Calculated properties

A surface Ru atom (bonded to 2 H and 9 Ru, and to Mo of the adsorbate; 0.7 Å above the adsorbate-free surface's top heavy atom) beside reacted Mo(NMe2)4 (turned into C8H25MoN4 (with H from the slab, on Ru)) on Ru(0001) surface with a monolayer of hydrogen adsorbed at fcc hollow sites (adsorbed at a surface density of 0.99 × 10¹⁴ per cm²) was studied in r²SCAN ΔSCF on r²SCAN+rVV10 geometries (remark: its lab check passed, but had no case like this; other products may be lower), where its Ru 3d5/2 core-level binding energy (CLBE, Fermi-level reference, aligned to one measured peak) equals 280.01 eV, its E_B(Ru 3d5/2) − E_B(substrate Ru 3d5/2) equals 0.02 eV, its ΔBE_initial(Ru 3d5/2) vs. substrate peak equals -0.23 eV and its final-state contribution to the Ru 3d5/2 core-level shift relative to the substrate peak equals 0.25 eV.